formula  case  functional  remark  enthalpy of reaction at 298 K [eV]
reaction Ru(CH3)Cp(CO)2(g) + 2 H2(g) → Ru(s) + 3 C2H4(g) + 2 CO(g)  -  ωB97M(2) with measured sublimation enthalpies  the same calculation in ωB97M-V missed its lab check  1.82
reaction Ir(CH2CHCHCH2)Cp(g) + 47/4 O2(g) → Ir(s) + 9 CO2(g) + 11/2 H2O(g)  -  ωB97M(2) with measured sublimation enthalpies  the same calculation in ωB97M-V missed its lab check  -51.62
the reaction Rh(cod)Cp(g) + 13/2 N2H4(g) → Rh(s) + 13 HCN(g) + 15 H2(g)  cod: 1,5-cyclooctadiene  CCSD(T) with measured sublimation enthalpies  -  9.02
reaction Mo((CH3)3CN)2(N(CH3)2)2(g) + 24 N2O(g) → Mo(s) + 12 CO2(g) + 15 H2(g) + 26 N2(g)  -  ωB97M(2) with measured sublimation enthalpies  the same calculation in ωB97M-V missed its lab check  -67.87